Calculations on the reaction O-Hf(C5H5)(NMe2)2* + O3 → O-Hf(C5H5)(NMe2)(NMeCH2-OOOH)* (oxidant's insertion; following O-H* + HfCp(NMe2)3 → O-Hf(C5H5)(NMe2)2* + HNMe2; the grafted Hf is bonded to one O of the surface) on α-cristobalite SiO2(101) terminated by 4.9 non-geminal single silanol groups per nm² (A = 1.63 nm² per surface cell) with r2SCAN+rVV10 yield a net charge of the reacting C atom from Bader analysis of the transition state of 0.38 e and a net charge of the reacting H atom from Bader analysis of the transition state of 0.26 e. With r2SCAN+rVV10, we obtain for the reaction Hf(NEtMe)4 → C12H31HfN4* + H* (by C-H scission; Hf(NEtMe)4 = tetrakis(ethylmethylamido)hafnium) at a full inhibitor layer of butylphosphonic acid (bound by BuPO3H2 → PC4H10O3* + ½ H2; 5.4 per nm²), less one molecule per cell, on clean W(110) surface (A = 1.48 nm² per cell) (remark: an unconfirmed saddle; the reference layer relaxed to a lower form) a qB(reacting C, TS) from Bader charge analysis of -0.22 e and a qB(reacting H, TS) from Bader charge analysis of -0.22 e.